amorphous InZnO_x (In/Zn = 1/2), O atom (neighbours Zn at 1.99 Å (which has 4 O), Zn at 2.01 Å (4 O), Zn at 2.02 Å (4 O), In at 2.05 Å (5 O); 2.55 Å from the defect) at an O vacancy (charge +1; the missing O was bonded to 2 In and 1 Zn; nearest metals Zn at 1.7 Å, In at 2.1 Å, In at 2.1 Å, Zn at 2.9 Å and Zn at 3.2 Å) / DFT (r2SCAN) (remark: not checked against measurements; a learned potential made the glass; this form is never the stable one in HSE06) / ¹⁷O isotropic hfcc: -25.3 MHz / oxygen-17 principal hyperfine parameter A of smallest magnitude: -16.1 MHz / ¹⁷O hyperfine tensor eigenvalue of second-largest magnitude: -16.4 MHz / oxygen-17 principal hyperfine parameter A of largest magnitude: -43.5 MHz
low-density a-InGaZnO₄ (ρ = 5.53 g/cm³), O atom (neighbours Ga at 1.98 Å (which has 5 O), Zn at 2.03 Å (4 O), Zn at 2.07 Å (4 O), In at 2.17 Å (6 O); 2.48 Å from the defect) at interstitial H (charge 0; as H on metal; nearest metals Zn at 1.7 Å, Zn at 1.7 Å, Ga at 3.0 Å, Zn at 3.3 Å and In at 3.4 Å) / DFT (r2SCAN) (remark: a learned potential made the glass; the structure isn't a minimum in HSE06; this form is never the stable one in HSE06) / ¹⁷O isotropic hfcc: -37.6 MHz / oxygen-17 principal hyperfine parameter A of smallest magnitude: -19.7 MHz / ¹⁷O hyperfine tensor eigenvalue of second-largest magnitude: -20.0 MHz / oxygen-17 principal hyperfine parameter A of largest magnitude: -73.2 MHz
amorphous In-Ga-Zn oxide (In:Ga:Zn = 5:1:3), O atom (neighbours Zn at 1.95 Å (which has 4 O), Zn at 2.08 Å (5 O), In at 2.20 Å (5 O), In at 2.22 Å (6 O); 2.41 Å from the defect) at interstitial H (charge 0; as H on metal; nearest metals Zn at 1.8 Å, In at 2.0 Å, In at 2.7 Å, Zn at 2.9 Å and Zn at 3.6 Å) / HSE06 on r2SCAN geometries (remark: a learned potential made the glass; the structure isn't a minimum in HSE06; this form is never the stable one in HSE06) / ¹⁷O isotropic hfcc: -41.0 MHz / oxygen-17 principal hyperfine parameter A of smallest magnitude: -10.0 MHz / ¹⁷O hyperfine tensor eigenvalue of second-largest magnitude: -10.0 MHz / oxygen-17 principal hyperfine parameter A of largest magnitude: -102 MHz
amorphous In-Ga-Zn oxide (In:Ga:Zn = 3:2:1), O atom (neighbours Ga at 2.04 Å (which has 5 O), In at 2.06 Å (6 O), In at 2.15 Å (6 O), In at 2.27 Å (5 O); 2.95 Å from the defect) at an O vacancy (charge +1; the missing O was bonded to 2 In and 2 Ga; nearest metals In at 2.1 Å, Ga at 2.3 Å, In at 2.3 Å, Ga at 2.4 Å and In at 3.0 Å) / LAK on r2SCAN geometries (remark: not checked against measurements; a learned potential made the glass; it may ionize in a larger cell; this form is never the stable one in HSE06) / ¹⁷O isotropic hfcc: -60.5 MHz / oxygen-17 principal hyperfine parameter A of smallest magnitude: -54.7 MHz / ¹⁷O hyperfine tensor eigenvalue of second-largest magnitude: -55.0 MHz / oxygen-17 principal hyperfine parameter A of largest magnitude: -71.8 MHz